First-principles data

Formula & Symmetry & System & Theory & Remark & Result \\
\hline
BrHK$_{2}$S & P2$_{1}$/m & (010) surface, 9.6 Å film & r2SCAN+D4 & - & ionization energy 5.0 eV \\
Fe5Pt2PdNi2 & P4/mmm & (110) surface, 3.7 Å film & HSE & doubtful: it includes the strain energy of another functional's geometry & surface energy 1.9 J/m² \\
Pd$_{2}$Ti & I4/mmm & Ir atom occupying a Pd lattice site, 1 in 18 & BEEF-vdW & - & density of states within about 0.4 eV of the Fermi level 0.675 states/eV per atom \\
AuInTe$_{3}$Zr & P2$_{1}$/m & (010) surface, 8.1 Å film & r²SCAN & doubtful: it includes the strain energy of another functional's geometry & surface energy 0.3 J/m² \\
Pt$_{3}$Sn$_{2}$ & Pnma & (110) surface, 8.9 Å film & HISS & - & calculated band gap 0.0 eV \\
CGeSiSn & Pmm2 & (010) surface, 16.9 Å film & BEEF-vdW & - & work function 4.7 eV \\
Cd$_{2}$OSe & Pnma & (100) surface, 9.0 Å film & r²SCAN & - & surface energy 0.5 J/m² \\
AlAu$_{3}$Pd & C2/m & (110) surface, 11.4 Å film & HSE & doubtful: it includes the strain energy of another functional's geometry & surface energy 1.2 J/m² \\